With PBE0-D3(BJ)//ωB97X-D3(BJ), we obtain for the gas-phase dissociation Hf(NHtBu)(OMe)3 → Hf(OMe)3 + NHtBu (remark: not checked against measurements) a bond dissociation energy at 0 K of 4.15 eV.

Calculations on the gas-phase dissociation Si(CH2SiMe3)F3 → SiF3 + CH2SiMe3 with CCSD(T)//ωB97X-D3(BJ) (remark: not checked against measurements) yield a bond dissociation energy at 0 K of 4.43 eV.

With PBE0-D3(BJ)//ωB97X-D3(BJ), we obtain for the gas-phase dissociation W(vtms)(CO)4 → W(vtms)(CO)3 + CO (vtms: vinyltrimethylsilane) (remark: not checked against measurements) a bond dissociation energy at 0 K of 1.63 eV.

Calculations on the gas-phase dissociation Zr(NHMe)(NMe2)3 → Zr(NMe2)3 + NHMe with PBE0-D3(BJ)//ωB97X-D3(BJ) (remark: not checked against measurements) yield a bond dissociation energy at 0 K of 3.84 eV.

Calculations on the gas-phase dissociation P(NHMe)3 → P(NHMe)2 + NHMe with CCSD(T)//ωB97X-D3(BJ) (remark: not checked against measurements) yield a bond dissociation energy at 0 K of 3.31 eV.

With PBE0-D3(BJ)//ωB97X-D3(BJ), we obtain for the gas-phase dissociation Pt(CO)3(SMe2) → Pt(CO)2(SMe2) + CO (remark: not checked against measurements) a bond dissociation energy at 0 K of 0.81 eV.

Calculations on the gas-phase dissociation SbCl3(OMe2) → SbCl2(OMe2) + Cl with PBE0-D3(BJ)//ωB97X-D3(BJ) (remark: not checked against measurements) yield a bond dissociation energy at 0 K of 3.41 eV.

Calculations on the gas-phase dissociation ScCp2Br → ScCp2 + Br with r2SCAN-D4//ωB97X-D3(BJ) (remark: not checked against measurements) yield a bond dissociation energy at 0 K of 4.44 eV.

With B2GP-PLYP-D3(BJ)//ωB97X-D3(BJ), we obtain for the gas-phase dissociation Mg(EtCp)(OH) → Mg(OH) + EtCp (remark: not checked against measurements) a bond dissociation energy at 0 K of 3.45 eV.

With CCSD(T)//ωB97X-D3(BJ), we obtain for the gas-phase dissociation CoCl2(NHMe2) → CoCl(NHMe2) + Cl (remark: not checked against measurements) a bond dissociation energy at 0 K of 3.78 eV.

With CCSD(T)//ωB97X-D3(BJ), we obtain for the gas-phase dissociation GaMe2(NC4H8) → GaMe2 + NC4H8 (ligand: pyrrolidino) (remark: not checked against measurements) a bond dissociation energy at 0 K of 3.54 eV.

Calculations on the gas-phase dissociation Zr(allyl)Cl3 → Zr(allyl)Cl2 + Cl with CCSD(T)//ωB97X-D3(BJ) (remark: not checked against measurements) yield a bond dissociation energy at 0 K of 4.42 eV.